First-principles data

| Crystal | Symmetry | Method | Lattice constant a [Å] | Lattice constant b [Å] | Lattice constant c [Å] |
|---|---|---|---|---|---|
| Al3As2Sb | Imm2 | PBEsol | 4.128 | 12.39 | 5.837 |